DFT results

GaP, gallium monovacancy adjacent to hydrogen in an interstitial position, charge q = 0, electron spin 1, symmetry ≈ C_3v
functional: PBEsol on HSE06 geometries
net spin on all the Ga atoms: 0.23 electrons
net spin on all the H atoms: 0.03 electrons
net spin on all the P atoms: 1.74 electrons

GaN, manganese on the gallium site adjacent to tin on the gallium site, net charge +1, spin quantum number 2, approx. C1 local symmetry
functional: PBEsol on HSE06 geometries
net spin on all the Ga atoms: 0.14 electrons
net spin on all the Mn atoms: 3.54 electrons
net spin on all the N atoms: 0.30 electrons
net spin on all the Sn atoms: 0.01 electrons

MgO, gallium on the magnesium site, charge state 0, S = 1/2, approximately Oh symmetry
functional: DD-PBE0 on HSE06 geometries
remark: this charge is never the stable one
net spin on all the Ga atoms: 0.40 electrons
net spin on all the Mg atoms: 0.09 electrons
net spin on all the O atoms: 0.52 electrons

ZnGaInO4 (P2/m, monoclinic), iridium on the gallium site, row-ordered Ga/Zn, charge state 0, S = 1, approximately Cs symmetry
functional: r²SCAN on HSE06 geometries
net spin on all the Ga atoms: 0.03 electrons
net spin on all the In atoms: 0.00 electrons
net spin on all the Ir atoms: 1.39 electrons
net spin on all the O atoms: 0.54 electrons
net spin on all the Zn atoms: 0.05 electrons

β-Ga2O3 (C2/m, monoclinic), hafnium on the gallium site adjacent to a gallium monovacancy, charge state -1, total spin 1/2, on two Ga sites coordinated by 4 and 4 O atoms at average distances of 1.84 and 1.84 Å respectively, approximate point group Cs
functional: DFT-HSE06
remark: this charge is never the stable one
net spin on all the Ga atoms: -0.02 electrons
net spin on all the Hf atoms: 0.00 electrons
net spin on all the O atoms: 1.02 electrons